Computed values

Q: What does HSE06 on r2SCAN+rVV10 geometries give for ZrO$_2$ (Pca2₁) doped with Ce at 18.8% of the cation sublattice (zero stress, single Zr$_{26}$Ce$_6$O$_{64}$ SQS, homogeneous polarization switching via Pbcm, O ions crossing the cation planes) (remark: not checked against measurements)?
A: The transition-state energy for polarization switching, relative to the initial polar state is 153.0 meV per formula unit.

Task: estimate the r2SCAN meta-GGA result for cubic Li$_2$AgSn (No. 225) (r2SCAN-relaxed structure) (remark: the lattice has imaginary phonons at 295 K in one or more functionals).
Answer: Sharvin conductance per unit area through the (001) plane 0.687 ×10¹⁵ S/m², Sharvin conductance per unit area through the (110) plane 0.721 ×10¹⁵ S/m² and Sharvin conductance per unit area through the (111) plane 0.733 ×10¹⁵ S/m²

Q: What does r2SCAN with semicore states give for an O atom (bonded to 3 In and 1 Zn at 1.96 to 2.32 Å) in a-In–Ga–Zn–O with cation ratio In:Ga:Zn = 3:1:1 (undefected host, quenched structure no. 3) (remark: such values missed their lab check; a learned potential made the glass)?
A: The ¹⁷O NMR quadrupolar coupling parameter C_Q is -2.09 MHz.

Task: estimate the DD-RSH-CAM result for Ru on Al's site in alpha-Al2O3 (R-3c) (remark: less sure for a partly filled d or f shell; the host's gap may be too wide).
Answer: (+1/+2) double donor level above the valence band 2.36 eV, (+1/+2) double donor level below the conduction band 7.62 eV, (0/+1) donor level above the valence band 3.72 eV, (0/+1) donor level below the conduction band 6.26 eV, (−1/0) acceptor level above the valence band 5.54 eV and (−1/0) acceptor level below the conduction band 4.44 eV